Computed values

Task: estimate the SevenNet-0 (machine-learned potential) result for AuFeO2 (R-3m).
Answer: lowest zone-center optical phonon frequency (negative if imaginary) 81.34 cm-1

Task: estimate the PET-OMat-S+D3(BJ) (machine-learned potential) result for SnPtS4 (P-3m1).
Answer: lowest zone-center optical phonon frequency (negative if imaginary) 37.69 cm-1

Q: What does r2SCAN give for RbCrF6 (R-3) (-3.6% biaxial strain in the (0001) plane, other dimensions held)?
A: The lowest zone-center optical phonon frequency (negative if imaginary) is -475.9 cm-1.

Q: What does Hartree-Fock give for Pb2Sb2O7 (C2/m) (keeping the Ca2Sb2O7 lattice)?
A: The lowest zone-center optical phonon frequency (negative if imaginary) is -151.5 cm-1.

Task: estimate the r2SCAN result for Hf5Ni (P4/mmm).
Answer: lowest zone-center optical phonon frequency (negative if imaginary) 49.79 cm-1

Q: What does PBEsol give for HfV2C2N (P3m1)?
A: The lowest zone-center optical phonon frequency (negative if imaginary) is 128.6 cm-1.

Task: estimate the PET-OMat-S+D3(BJ) (machine-learned potential) result for PtSeSO8 (Cm).
Answer: lowest zone-center optical phonon frequency (negative if imaginary) 84.92 cm-1

Q: What does SevenNet-l3i5 (machine-learned potential) give for TiMoNiAu (P4mm)?
A: The lowest zone-center optical phonon frequency (negative if imaginary) is 76.22 cm-1.

Q: What does BEEF-vdW give for Ag4Zn (Immm)?
A: The lowest zone-center optical phonon frequency (negative if imaginary) is 38.69 cm-1.

Q: What does SevenNet-0 (machine-learned potential) give for MnNi3Ga2 (P-3m1)?
A: The lowest zone-center optical phonon frequency (negative if imaginary) is 79.19 cm-1.

Task: estimate the PBEsol result for HfZr2Ru3 (P4/mmm) (uniaxial strain ∥ [001]: -4.5%, transverse dimensions constant).
Answer: lowest zone-center optical phonon frequency (negative if imaginary) 82.91 cm-1

Task: estimate the PET-MAD-S 1.6 (machine-learned potential) result for Sn2Pb3Si3 (Cmm2) (-1% (001) biaxial strain).
Answer: lowest zone-center optical phonon frequency (negative if imaginary) 22.34 cm-1

Q: What does PBEsol give for LiSrZnF6 (P312) (+1.5% (0001) biaxial strain)?
A: The lowest zone-center optical phonon frequency (negative if imaginary) is 78.38 cm-1.

Task: estimate the r2SCAN result for Ga2BP3 (P3m1) (-1.5% (0001) biaxial strain).
Answer: lowest zone-center optical phonon frequency (negative if imaginary) 84.00 cm-1, mean phonon thermal conductivity κph at a temperature of 300 K 39.10 W m⁻¹ K⁻¹, κL perpendicular to c at 300 K 38.92 W m⁻¹ K⁻¹, κL,c(300 K) 39.45 W m⁻¹ K⁻¹ and κl,avg (300 K, no isotope scattering) 41.64 W m⁻¹ K⁻¹

Task: estimate the optPBE-vdW result for SrZn2Al2 (P4/mmm).
Answer: lowest zone-center optical phonon frequency (negative if imaginary) 118.3 cm-1

Q: What does r2SCAN give for Sn2Ge3C (P3m1) (-1.2% (10-10) biaxial strain)?
A: The lowest zone-center optical phonon frequency (negative if imaginary) is 44.83 cm-1.